DFT results

CH3NCH2 adsorbed on the W(110) surface | rev-vdW-DF2 | shortest bond from adsorbate C to surface W: 2.26 Å | shortest bond from adsorbate H to surface W: 2.06 Å | shortest bond from adsorbate N to surface W: 2.11 Å | longest C-H bond length within the adsorbate: 1.17 Å | longest C-N bond length within the adsorbate: 1.47 Å